First-principles data

HSE06@PBE predicts that BeZnO2 (110) [I-42d] (d_slab = 4.5 Å) has a CBM depth below vacuum of 3.17 eV.
GGA-PBE gives the neutral Zn vacancy (VZn) (site 4 of 6) in Zn6S5Se [P1] (cell size N_atoms = 24) a mean radial shift ⟨Δr⟩ of the defect's first neighbours (negative if inward) of -0.083 Å and a maximum change in position of a host atom of 0.170 Å.
When CdTe (F-43m) is measured, the ionisation energy is 5.7 eV. RPBE+D3 predicts that wurtzite CdTe (11-20) [P6_3mc] (d_slab = 14.0 Å) has an ionisation energy of 5.29 eV.
r²SCAN predicts that S incorporated on the C sublattice (SC) (site 2 of 3) in WTi4C5 [R-3m] (20% S-doped) has an electronic DOS in a window of about ±0.4 eV centered on the Fermi energy of 0.453 states/eV per atom.